FeB-type HfSi [Pnma, no. 62], under uniaxial strain of -0.5% in the [100] direction / DFT (PBE) / longest Hf bond length in the first coordination shell 2.885 Å / strain averaged over the two transverse directions 0.147 %
HfSi2O6 [C222], -2.4% biaxial strain in the (100) plane / DFT (PBE) / longest Hf bond length in the first coordination shell 1.943 Å / strain along the (100) plane normal 2.392 %
ZrHfO4 [P21/c], -2.25% uniaxial strain along [001] / DFT (PBEsol) / longest Hf bond length in the first coordination shell 2.083 Å / strain averaged over the two transverse directions 0.812 %
monoclinic HfPtS2Se2 [Pm, no. 6], under uniaxial strain of -3% in the [010] direction / PBE+D3(BJ) / longest Hf bond length in the first coordination shell 2.703 Å
Hf3Si3N8 [Imm2], at 4 GPa / r2SCAN meta-GGA / longest Hf bond length in the first coordination shell 2.211 Å / (V − V0)/V0 -1.743 %
monoclinic K2HfF6 [C2/c, no. 15], (001) biaxial strain, ε = +2% / DFT (PBEsol) / longest Hf bond length in the first coordination shell 2.204 Å / strain along the (001) plane normal -1.405 %
orthorhombic CrTiHfN3 [Imm2, no. 44] / DFT (PBEsol) / longest Hf bond length in the first coordination shell 2.206 Å
HfMoO5 [Pm], +3% biaxial strain in the (001) plane / DFT (PBE) / longest Hf bond length in the first coordination shell 2.369 Å / strain along the (001) plane normal -1.121 %
monoclinic Hf3Ta2NbC6 [C2/m, no. 12], (001) biaxial strain, ε = +1% / DFT (PBE) / longest Hf bond length in the first coordination shell 2.321 Å / strain along the (001) plane normal -0.611 %
monoclinic Hf2TiGeSi4 [Pm, no. 6], under uniaxial strain of -1.2% in the [010] direction / DFT (PBE) / longest Hf bond length in the first coordination shell 3.107 Å / strain averaged over the two transverse directions 0.390 %
o-HfO2 [Pca2_1, no. 29], (001) biaxial strain, ε = -1.5% / DFT (PBEsol) / longest Hf bond length in the first coordination shell 2.195 Å / strain along the (001) plane normal 1.020 %
orthorhombic HfW2TiO8 [Cmmm, no. 65] / r2SCAN meta-GGA / longest Hf bond length in the first coordination shell 2.139 Å
Hf4S5Te3 [Pm], +3% uniaxial strain along [010] / PBE+D3(BJ) / longest Hf bond length in the first coordination shell 2.876 Å / strain averaged over the two transverse directions -0.559 %
orthorhombic Hf4Zr3Sn [Pmm2, no. 25], under uniaxial strain of -0.5% in the [010] direction / DFT (PBEsol) / longest Hf bond length in the first coordination shell 3.199 Å / strain averaged over the two transverse directions 0.152 %
monoclinic HfZrS4 [P2/m, no. 10], (100) biaxial strain, ε = -1% / PBE+D3(BJ) / longest Hf bond length in the first coordination shell 2.534 Å / strain along the (100) plane normal 0.372 %
orthorhombic Sr2HfTiO6 [Amm2, no. 38], (001) biaxial strain, ε = -3% / DFT (PBE) / longest Hf bond length in the first coordination shell 2.075 Å / strain along the (001) plane normal 2.376 %